AcAmB12 in P4/mmm was studied in r2SCAN, where its states at the Fermi level per eV per atom of its element (Ac 6d) equals 0.18, its states at the Fermi level per eV per atom of its element (Ac 5f) equals 0.058, its states at the Fermi level per eV per atom of its element (Am 6d) equals 0.18, its states at the Fermi level per eV per atom of its element (Am 5f) equals 0.32 and its states at the Fermi level per eV per atom of its element (B 2p) equals 0.040.
In16Co3La4 in P4/mmm was studied in r2SCAN, where its states at the Fermi level per eV per atom of its element (La 5d) equals 0.27, its states at the Fermi level per eV per atom of its element (La 4f) equals 0.071, its states at the Fermi level per eV per atom of its element (Co 3d) equals 0.63, its states at the Fermi level per eV per atom of its element (In 5s) equals 0.031 and its states at the Fermi level per eV per atom of its element (In 5p) equals 0.14.